First-principles data

Nb3Au [Pm-3n] | HISS | calculated energy band gap: 0.00 eV; vs expt.: band gap = 0 eV (A15, a metal, no gap)